DFT results

According to r²SCAN, MoTa6W2 [C2/m] has a number of electrons in occupied 5d states per Ta atom of 4.0, a barycentre of the filled part of the Ta 5d band referenced to the Fermi energy of -1.95 eV, a number of electrons in occupied 5d states per W atom of 5.0, a barycentre of the filled part of the W 5d band referenced to the Fermi energy of -2.11 eV, a number of electrons in occupied 4d states per Mo atom of 5.3 and a barycentre of the filled part of the Mo 4d band referenced to the Fermi energy of -2.15 eV.
At the r²SCAN level, Ga3Rh4Y [R-3m] shows a number of electrons in occupied 4p states per Ga atom of 2.1 and a barycentre of the filled part of the Ga 4p band referenced to the Fermi energy of -4.00 eV.